When a (101) slab of Sc2Cu2Bi (P4/mbm) (film 8.4 angstroms in thickness) is calculated with r2SCAN, the surface energy is 1.26 J/m². When a (101) slab of HfTi2Ge2 (P4/mbm) (film 12.2 angstroms in thickness) is calculated with PBEsol, the surface energy is 2.27 J/m².